{"formula": "monoclinic HfO2", "sg": "P21/c, no. 14", "case": "S_O-F_O, most stable geometry for each charge state", "xc": "HSE", "remark": "the pair may not be bound; not checked against measurements", "lowest principal value of the elastic dipole (positive if it expands the crystal) (charge +3, Fermi level at the valence band top) [eV]": 6.1, "middle principal value of the elastic dipole (positive if it expands the crystal) (charge +3, Fermi level at the valence band top) [eV]": 14.8, "highest principal value of the elastic dipole (positive if it expands the crystal) (charge +3, Fermi level at the valence band top) [eV]": 21.3}